Calculated properties

orthorhombic SrZn2Al5 intermetallic (space group Immm), (010) facet, 18.3 Å thick layer by r2SCAN+SOC (remark: doubtful: it includes the strain energy of another functional's geometry) => surface energy 0.90 J/m²
CsCl-type VRu, (110) facet, 12.6 Å thick layer by r2SCAN+SOC => surface energy 2.46 J/m²